DFT results

formula & symmetry & theory & remark & heat of formation [eV atom⁻¹] \\
\hline
TiCrP & P$\bar{6}$2m & MACE-MPA-0 (machine-learned potential) & - & -0.96 \\
CaGaAsO & P6$_{3}$mc & PBEsol+D3(BJ) & doubtful: it includes the strain energy of another functional's geometry & -1.64 \\
CoCu2 & P21/m & SevenNet-l3i5 (machine-learned potential) & not the ground state & 0.08 \\
In3B2As5 & Imm2 & r²SCAN & - & -0.05 \\
Ti$_{2}$Ta$_{2}$Cr$_{2}$C$_{3}$ & C2/m & r2SCAN-L & doubtful: it includes the strain energy of another functional's geometry & -0.46 \\
Ta$_{8}$Ni$_{3}$Pt & I4$_{1}$22 & HSE06 & doubtful: it includes the strain energy of another functional's geometry & -0.31 \\
BaSrAu3Ge4As & Pmm2 & SevenNet-0 (machine-learned potential) & - & -0.48 \\
FeAg3F7 & Cmmm & PBEsol & - & -1.42 \\